Calculated properties

Compound & Symmetry & Method & Result \\
\hline
Cd1 Co1 S2 & R3m & DFT (r2SCAN) & modulus of rigidity (G) 23 GPa; elastic modulus 61 GPa \\
As2 Ba1 O6 & R3 & DFT (r2SCAN) & mean atomic volume 13.4 Å³ per atom \\